## InGaZnO$_4$ (amorphous), H atom (neighbours In at 1.89 Å (which has 4 O), In at 1.98 Å (5 O); nearest O at 2.65 and 2.82 Å) at an O vacancy holding two H (charge 0; as two H on metals; the missing O was bonded to 2 In and 1 Zn; nearest metals In at 2.0 Å, In at 2.4 Å, Zn at 3.2 Å, Ga at 3.3 Å and Ga at 3.6 Å)
LAK on r2SCAN geometries results
remark: such values missed their lab check, which had only other elements; a learned potential made the glass
quadrupole coupling C_Q of ²H: 0.037 MHz
field-gradient asymmetry η: 0.74